First-principles data

| formula | space group | functional | result |
|---|---|---|---|
| BiCaClO$_{2}$ | #11 | r²SCAN | electron density of states mass 1.8 m_e; effective density of conduction states at 300 K 6.1e+19 per cm³; distance to the next conduction band 0.38 eV; hole mass 2.1 m_e; hole density of states mass 2.8 m_e; effective density of valence states at 300 K 1.2e+20 per cm³ |
| BrTe$_{2}$Tl$_{5}$ | #140 | r2SCAN+rVV10 | electron density of states mass 0.25 m_e; effective density of conduction states at 300 K 3.1e+18 per cm³; distance to the next conduction band 0.64 eV; hole mass 0.24 m_e; hole density of states mass 0.23 m_e; effective density of valence states at 300 K 2.7e+18 per cm³ |
| BaF$_{6}$NiSr | #163 | r2SCAN+U | electron density of states mass 20 m_e; effective density of conduction states at 300 K 2.3e+21 per cm³; distance to the next conduction band of its spin 0.00 eV; distance to the conduction bottom of the other spin 0.14 eV; hole density of states mass 33 m_e; effective density of valence states at 300 K 4.7e+21 per cm³ |
| Cl$_{6}$LiRuTl$_{2}$ | #164 | r2SCAN+rVV10 | electron density of states mass 4.5 m_e; effective density of conduction states at 300 K 2.4e+20 per cm³; distance to the next conduction band of its spin 1.34 eV; hole mass 6.2 m_e; hole density of states mass 8.5 m_e; effective density of valence states at 300 K 6.3e+20 per cm³ |
| CaC$_{2}$ (calcium acetylide) | #166 | r²SCAN | electron density of states mass 1.7 m_e; effective density of conduction states at 300 K 5.7e+19 per cm³; distance to the next conduction band 1.33 eV; hole mass 1.0 m_e; hole density of states mass 1.2 m_e; effective density of valence states at 300 K 3.1e+19 per cm³ |
| CaO$_{7}$P$_{2}$V | #2 | r2SCAN+U | electron density of states mass 0.54 m_e; effective density of conduction states at 300 K 1e+19 per cm³; distance to the next conduction band of its spin 0.27 eV; hole density of states mass 22 m_e; effective density of valence states at 300 K 2.7e+21 per cm³; distance to the next valence band of its spin 0.00 eV |
| AlCrIrO$_{6}$ | #102 | r2SCAN+U | electron density of states mass 5.7 m_e; effective density of conduction states at 300 K 3.5e+20 per cm³; distance to the next conduction band of its spin 0.07 eV; hole mass 2.4 m_e; hole density of states mass 6.2 m_e; effective density of valence states at 300 K 3.9e+20 per cm³ |
| C$_{12}$H$_{9}$N$_{2}$O$_{5}$PV | #11 | r2SCAN+rVV10 | electron density of states mass 2.3 m_e; effective density of conduction states at 300 K 9e+19 per cm³; distance to the next conduction band of its spin 0.07 eV; hole mass 18 m_e; hole density of states mass 11 m_e; effective density of valence states at 300 K 8.9e+20 per cm³ |
| K$_{2}$Te$_{4}$TlV | #121 | r2SCAN+rVV10 | electron density of states mass 1.2 m_e; effective density of conduction states at 300 K 3.3e+19 per cm³; distance to the next conduction band 0.54 eV; hole mass 0.85 m_e; hole density of states mass 0.83 m_e; effective density of valence states at 300 K 1.9e+19 per cm³ |
| AgCa$_{2}$O$_{6}$Te | #1 | r²SCAN | electron density of states mass 12 m_e; effective density of conduction states at 300 K 1.1e+21 per cm³; distance to the next conduction band of its spin 2.25 eV; hole mass 13 m_e; hole density of states mass 14 m_e; effective density of valence states at 300 K 1.4e+21 per cm³ |
| Ca$_{3}$O$_{6}$Se | #148 | r²SCAN | electron density of states mass 0.79 m_e; effective density of conduction states at 300 K 1.8e+19 per cm³; distance to the next conduction band 0.49 eV; hole mass 4.4 m_e; hole density of states mass 10 m_e; effective density of valence states at 300 K 8.2e+20 per cm³ |
| As$_{2}$CoRhTi$_{2}$ | #6 | r²SCAN | electron density of states mass 3.8 m_e; effective density of conduction states at 300 K 1.9e+20 per cm³; distance to the next conduction band 0.11 eV; hole mass 1.2 m_e; hole density of states mass 1.7 m_e; effective density of valence states at 300 K 5.5e+19 per cm³ |
| F$_{6}$KSrTi | #74 | r2SCAN+U | electron density of states mass 12 m_e; effective density of conduction states at 300 K 9.9e+20 per cm³; distance to the next conduction band of its spin 0.09 eV; distance to the conduction bottom of the other spin 0.61 eV; hole density of states mass 23 m_e; effective density of valence states at 300 K 2.7e+21 per cm³ |
| Tl3GeTe3 | P-1 | r2SCAN+rVV10 | electron density of states mass 0.52 m_e; effective density of conduction states at 300 K 9.4e+18 per cm³; distance to the next conduction band 0.14 eV; hole mass 0.78 m_e; hole density of states mass 1.6 m_e; effective density of valence states at 300 K 5.1e+19 per cm³ |
| Ba2Cu2P2Te2O13 | C2/c | r²SCAN | electron density of states mass 3.0 m_e; effective density of conduction states at 300 K 1.3e+20 per cm³; distance to the next conduction band of its spin 0.01 eV; distance to the conduction bottom of the other spin 0.12 eV; hole mass 5.2 m_e; hole density of states mass 7.2 m_e |
| NaYIn4S8 | R3m | r²SCAN | electron density of states mass 0.16 m_e; effective density of conduction states at 300 K 1.5e+18 per cm³; distance to the next conduction band 1.08 eV; hole mass 2.5 m_e; hole density of states mass 12 m_e; effective density of valence states at 300 K 1.1e+21 per cm³ |
| Ba$_{3}$BiN$_{2}$ | #63 | r2SCAN+rVV10 | electron density of states mass 0.59 m_e; effective density of conduction states at 300 K 1.2e+19 per cm³; distance to the next conduction band of its spin 0.11 eV; hole mass 1.5 m_e; hole density of states mass 2.5 m_e; effective density of valence states at 300 K 9.8e+19 per cm³ |
| CsTlSO4 | Cmcm | r²SCAN | electron density of states mass 0.65 m_e; effective density of conduction states at 300 K 1.3e+19 per cm³; distance to the next conduction band 0.86 eV; hole mass 1.4 m_e; hole density of states mass 2.6 m_e; effective density of valence states at 300 K 1e+20 per cm³ |
| AsBrF$_{6}$Rb$_{2}$ | #12 | r²SCAN | electron density of states mass 0.93 m_e; effective density of conduction states at 300 K 2.3e+19 per cm³; distance to the next conduction band 2.32 eV; hole mass 38 m_e; hole density of states mass 29 m_e; effective density of valence states at 300 K 4e+21 per cm³ |
| CrErO$_{6}$Te | #163 | r2SCAN+U | electron density of states mass 0.82 m_e; effective density of conduction states at 300 K 1.9e+19 per cm³; distance to the next conduction band of its spin 0.05 eV; hole mass 4.4 m_e; hole density of states mass 5.4 m_e; effective density of valence states at 300 K 3.1e+20 per cm³ |
| Cl$_{6}$Cs$_{2}$HgW | #166 | r2SCAN+U+rVV10 | electron density of states mass 11 m_e; effective density of conduction states at 300 K 9.7e+20 per cm³; distance to the next conduction band of its spin 0.91 eV; hole mass 0.84 m_e; hole density of states mass 0.87 m_e; effective density of valence states at 300 K 2e+19 per cm³ |
| Cl$_{2}$I$_{4}$K$_{2}$Ti | #12 | r2SCAN+rVV10 | electron density of states mass 3.4 m_e; effective density of conduction states at 300 K 1.6e+20 per cm³; distance to the next conduction band 0.17 eV; hole mass 0.86 m_e; hole density of states mass 1.3 m_e; effective density of valence states at 300 K 3.9e+19 per cm³ |
| Mn$_{3}$O$_{8}$Ti | #166 | r2SCAN+U+rVV10 | electron density of states mass 6.5 m_e; effective density of conduction states at 300 K 4.2e+20 per cm³; distance to the next conduction band of its spin 0.27 eV; hole mass 3.5 m_e; hole density of states mass 11 m_e; effective density of valence states at 300 K 9.3e+20 per cm³ |
| O$_{2}$Rb$_{2}$S$_{2}$U | #12 | r2SCAN+rVV10 | electron density of states mass 27 m_e; effective density of conduction states at 300 K 3.6e+21 per cm³; distance to the next conduction band 0.00 eV; hole mass 5.9 m_e; hole density of states mass 12 m_e; effective density of valence states at 300 K 1.1e+21 per cm³ |